Simulation summary

Crystal; Space group; Functional; Calculated energy gap [eV]
tetragonal BiMnRb; P4/nmm, no. 129; r2SCAN+rVV10; 0.83
orthorhombic PuLiRb₂Br₅; Cmc2₁, no. 36; r2SCAN+U; 0.56
tetragonal HgCs₃H₅; I4/mcm, no. 140; HSE; 3.70
rhombohedral Sn₂Na₅; R3̄m, no. 166; r²SCAN; 0.00
rhombohedral VScN₂; R3̄m, no. 166; HSE; 1.04
Sn5W8O22; P63/m; HSE; 2.35
monoclinic CaLi₂Cs₂I₆; C2/m, no. 12; r2SCAN+rVV10; 4.34
hexagonal Nb₄ZnSe₈; P6₃/mmc, no. 194; HSE; 0.00
rhombohedral Bi₃PbMg₅Li₃; R3m, no. 160; HSE; 0.65
NiPd5Au2; Pbam; HSE; 0.00
monoclinic SnZn₃F₈; Cm, no. 8; HSE; 5.01
Li2SrPaCl8; Cmmm; r2SCAN+rVV10; 1.16